DFT results

BaAu$_{2}$ in P6/mmm, spin-orbit: if heavy by Ziman's formula (on r²SCAN's electron-phonon coupling, with PBEsol's spin-orbit correction) => (1/ρ)(dρ/dT) of the phonon-limited resistivity at 300 K in r2SCAN with any SOC correction 0.338 % per K
La$_{2}$In$_{2}$BiSb$_{3}$ in Pm, spin-orbit: if heavy by Ziman's formula (on r²SCAN's electron-phonon coupling, with PBEsol's spin-orbit correction) => (1/ρ)(dρ/dT) of the phonon-limited resistivity at 300 K in r2SCAN with any SOC correction 0.343 % per K
Cs$_{2}$Au$_{3}$Zn$_{3}$ in R$\bar{3}$m, spin-orbit: if heavy by Ziman's formula (on r²SCAN's electron-phonon coupling, with PBEsol's spin-orbit correction) => (1/ρ)(dρ/dT) of the phonon-limited resistivity at 300 K in r2SCAN with any SOC correction 0.340 % per K
TiNbSi$_{2}$Te$_{2}$ in P4mm, spin-orbit: if heavy by Ziman's formula (on r²SCAN's electron-phonon coupling, with PBEsol's spin-orbit correction) => (1/ρ)(dρ/dT) of the phonon-limited resistivity at 300 K in r2SCAN with any SOC correction 0.382 % per K
Th4C3As in R-3m, spin-orbit: if heavy by Ziman's formula (on r²SCAN's electron-phonon coupling, with PBEsol's spin-orbit correction) => (1/ρ)(dρ/dT) of the phonon-limited resistivity at 300 K in r2SCAN with any SOC correction 0.403 % per K
CaLaPt in P4/mmm by Ziman's formula (on r²SCAN's electron-phonon coupling, with PBEsol's spin-orbit correction) => (1/ρ)(dρ/dT) of the phonon-limited resistivity at 300 K in r2SCAN with any SOC correction 0.343 % per K
La$_{2}$BiTe$_{3}$ in P$\bar{4}$m2, spin-orbit: if heavy by Ziman's formula (on r²SCAN's electron-phonon coupling, with PBEsol's spin-orbit correction) => (1/ρ)(dρ/dT) of the phonon-limited resistivity at 300 K in r2SCAN with any SOC correction 0.342 % per K
A15 Ta$_{3}$Sb, spin-orbit: if heavy by Ziman's formula (on r²SCAN's electron-phonon coupling, with PBEsol's spin-orbit correction) => (1/ρ)(dρ/dT) of the phonon-limited resistivity at 300 K in r2SCAN with any SOC correction 0.355 % per K
CsCl-type TiOs, spin-orbit: if heavy by Ziman's formula (on r²SCAN's electron-phonon coupling, with PBEsol's spin-orbit correction) => (1/ρ)(dρ/dT) of the phonon-limited resistivity at 300 K in r2SCAN with any SOC correction 0.403 % per K
inverse perovskite Lu$_{3}$InN, spin-orbit: if heavy by Ziman's formula (on r²SCAN's electron-phonon coupling, with PBEsol's spin-orbit correction) => (1/ρ)(dρ/dT) of the phonon-limited resistivity at 300 K in r2SCAN with any SOC correction 0.377 % per K
Ca$_{2}$Hf$_{2}$N$_{3}$ in R$\bar{3}$m, spin-orbit: if heavy by Ziman's formula (on r²SCAN's electron-phonon coupling, with PBEsol's spin-orbit correction) => (1/ρ)(dρ/dT) of the phonon-limited resistivity at 300 K in r2SCAN with any SOC correction 0.417 % per K
MgZrSb in I4/mmm by Ziman's formula (on r²SCAN's electron-phonon coupling, with PBEsol's spin-orbit correction) => (1/ρ)(dρ/dT) of the phonon-limited resistivity at 300 K in r2SCAN with any SOC correction 0.360 % per K
ZrGeSb in P4/nmm, spin-orbit: if heavy by Ziman's formula (on r²SCAN's electron-phonon coupling, with PBEsol's spin-orbit correction) => (1/ρ)(dρ/dT) of the phonon-limited resistivity at 300 K in r2SCAN with any SOC correction 0.363 % per K
Bi$_{3}$Te$_{4}$ in R$\bar{3}$m by Ziman's formula (on r²SCAN's electron-phonon coupling, with PBEsol's spin-orbit correction) => (1/ρ)(dρ/dT) of the phonon-limited resistivity at 300 K in r2SCAN with any SOC correction 0.338 % per K
RaBa$_{4}$Nb$_{2}$O$_{9}$ in I4mm, spin-orbit: if heavy by Ziman's formula (on r²SCAN's electron-phonon coupling, with PBEsol's spin-orbit correction) => (1/ρ)(dρ/dT) of the phonon-limited resistivity at 300 K in r2SCAN with any SOC correction 0.450 % per K
L10 PdHg, spin-orbit: if heavy by Ziman's formula (on r²SCAN's electron-phonon coupling, with PBEsol's spin-orbit correction) => (1/ρ)(dρ/dT) of the phonon-limited resistivity at 300 K in r2SCAN with any SOC correction 0.343 % per K
YPd2Au in P4/mmm, spin-orbit: if heavy by Ziman's formula (on r²SCAN's electron-phonon coupling, with PBEsol's spin-orbit correction) => (1/ρ)(dρ/dT) of the phonon-limited resistivity at 300 K in r2SCAN with any SOC correction 0.349 % per K
HfTaAl$_{6}$ in P4/mmm, spin-orbit: if heavy by Ziman's formula (on r²SCAN's electron-phonon coupling, with PBEsol's spin-orbit correction) => (1/ρ)(dρ/dT) of the phonon-limited resistivity at 300 K in r2SCAN with any SOC correction 0.399 % per K
OsIr3Al4 in Im-3m, spin-orbit: if heavy by Ziman's formula (on r²SCAN's electron-phonon coupling, with PBEsol's spin-orbit correction) => (1/ρ)(dρ/dT) of the phonon-limited resistivity at 300 K in r2SCAN with any SOC correction 0.397 % per K
Sc3SnN in Pm-3m, spin-orbit: if heavy by Ziman's formula (on r²SCAN's electron-phonon coupling, with PBEsol's spin-orbit correction) => (1/ρ)(dρ/dT) of the phonon-limited resistivity at 300 K in r2SCAN with any SOC correction 0.395 % per K
Ag$_{2}$CuSbTe$_{4}$ in I$\bar{4}$2m by Ziman's formula (on r²SCAN's electron-phonon coupling, with PBEsol's spin-orbit correction) => (1/ρ)(dρ/dT) of the phonon-limited resistivity at 300 K in r2SCAN with any SOC correction 0.341 % per K
ScIr$_{2}$In in Fm$\bar{3}$m, spin-orbit: if heavy by Ziman's formula (on r²SCAN's electron-phonon coupling, with PBEsol's spin-orbit correction) => (1/ρ)(dρ/dT) of the phonon-limited resistivity at 300 K in r2SCAN with any SOC correction 0.356 % per K
La$_{2}$AsTe in R$\bar{3}$m, spin-orbit: if heavy by Ziman's formula (on r²SCAN's electron-phonon coupling, with PBEsol's spin-orbit correction) => (1/ρ)(dρ/dT) of the phonon-limited resistivity at 300 K in r2SCAN with any SOC correction 0.350 % per K
Sc$_{2}$SbTe in R$\bar{3}$m, spin-orbit: if heavy by Ziman's formula (on r²SCAN's electron-phonon coupling, with PBEsol's spin-orbit correction) => (1/ρ)(dρ/dT) of the phonon-limited resistivity at 300 K in r2SCAN with any SOC correction 0.362 % per K